Q: What does r²SCAN give for ScZr2TiN4 in P2/m?
A: The NN Ti–N separation is 2.20 angstrom, the NN Sc–N separation is 2.23 angstrom and the NN Zr–N separation is 2.25 angstrom.

Q: What does r²SCAN give for the Ti-Co-Ga compound Ti11Co4Ga9 in Cmmm?
A: The NN Ti–Co separation is 2.46 angstrom, the NN Co–Ga separation is 2.57 angstrom and the NN Ti–Ga separation is 2.71 angstrom.

Q: What does r2SCAN+rVV10 give for Dy2Te5O13 in P-1?
A: The NN Te–O separation is 1.86 angstrom and the NN Dy–O separation is 2.20 angstrom.

Q: What does r²SCAN give for the Y-Pt-Ga compound Y2PtGa in P4/mmm?
A: The NN Y–Ga separation is 3.05 angstrom and the NN Y–Pt separation is 3.05 angstrom.